CsCo<sub>2</sub>As<sub>2</sub> (I4/mmm), double counting: fixed, bands: pbesol, kelvin: 600, wavelength: 5000 by PBEsol+DMFT at 600 K with no U on the anions and a fixed double counting → paramagnet's gap in DMFT's optics 0.0 eV, reflectance at 5000 nm by DMFT 82 %, absorption coefficient at 5000 nm by DMFT 25.7 per μm, weight of the conductivity under 0.5 eV by DMFT, as a share of the bands' 94 %, solar absorptance of a metal's flat surface by DMFT 58 %, daylight transmittance of a metal's 10 nm film by DMFT 50 %
AlAsO4 (I41md), temperature: 300 by Boltzmann equation in PET-MAD, on a structure that the potential relaxed and DFT didn't → mean lattice thermal conductivity at 300 K by the Boltzmann equation in a learned potential 26.29 W/(m K), lattice thermal conductivity in its best direction at 300 K by the Boltzmann equation in a learned potential 30.91 W/(m K), lattice thermal conductivity in its worst direction at 300 K by the Boltzmann equation in a learned potential 23.98 W/(m K), ratio of the best direction's lattice thermal conductivity to the worst's at 300 K by the Boltzmann equation in a learned potential 1.29, mean lattice thermal conductivity with one isotope of each element at 300 K by the Boltzmann equation in a learned potential 26.32 W/(m K), mean width of the phonons, as a share of their frequency, at 300 K by the Boltzmann equation in a learned potential 0.87 %
FeO (C2/c) by HSE06 hybrid DFT → free path beyond which half of the heat is carried at 300 K by the Boltzmann equation in HSE06 15.6 nm, share of the heat-carrying phonons' scattering that is by four-phonon collisions at 300 K by the Boltzmann equation in HSE06 8.1 %
Mg<sub>3</sub>Ga<sub>8</sub>Se<sub>9</sub>S<sub>6</sub> (P1) by r2SCAN meta-GGA → theoretical band gap 1.93 eV
Bi2SeS2 (Pnma), (301) surface by r2SCAN+rVV10 → surface energy 0.38 J/m²
Ca<sub>5</sub>Ge<sub>3</sub> (I4/mcm) by GGA-PBEsol → shear modulus 28 GPa, Young's modulus 69 GPa
K<sub>2</sub>Hf<sub>3</sub>O<sub>6</sub>(O<sub>2</sub>) (C2/m) by HSEsol → volume 16.5 Å³ per atom
TaVSb<sub>4</sub> (Cm) by r2SCAN meta-GGA → volume 21.9 Å³ per atom